DFT results

OFR2 predicts that CdAg2SnS4 in I-4 has an electron effective mass of 0.10 m0.
r²SCAN predicts that the titanium tin platinum sulfide TiSnPtS$_6$ in P3m1 has an electron effective mass of 0.94 m0.
r²SCAN predicts that Y$_2$GeMoO$_8$ in I$\bar{4}$ has an electron effective mass of 2.84 m0.
HLE17 gives the radium palladium fluoride RaPdF$_6$ in R$\bar{3}$m (remark: doubtful) an electron effective mass of 2.49 m0.
PBEsol predicts that Mg3ZnSe4 in Amm2 has an electron effective mass of 0.18 m0.
r2SCAN+D3(BJ) predicts that the strontium cadmium sulfide Sr$_2$CdS$_3$ in Immm has an electron effective mass of 0.30 m0.
AM05 predicts that the sodium aluminum indium iodide Na$_4$AlInI$_6$ in C2/m (remark: doubtful) has an electron effective mass of 0.34 m0.
r²SCAN predicts that SnGe$_2$SiO$_8$ in Cmmm has an electron effective mass of 0.28 m0.
PBEsol predicts that the barium zinc platinum oxide BaZnPt$_2$O$_6$ in Amm2 has an electron effective mass of 1.07 m0.
LDA predicts that the francium indium oxide FrInO$_2$ in I$\bar{4}$2d has an electron effective mass of 0.25 m0.
r²SCAN gives Ba$_2$Bi$_2$O$_2$Te$_2$S in C2/m an electron effective mass of 0.30 m0.
PBEsol predicts that the lutetium indium gold oxide LuIn$_2$AuO$_6$ in P$\bar{1}$ has an electron effective mass of 0.97 m0.